Simulation summary

Task: estimate the HSE06 hybrid DFT result for a neutral Ge vacancy (site 1 of 2) in ordered Zr0.5Ti0.5Ge2O6 [#5] (vs. pure elements, 36 atoms/cell) (remark: doubtful: it includes the strain energy of another functional's geometry).
Answer: E_form 10.24 eV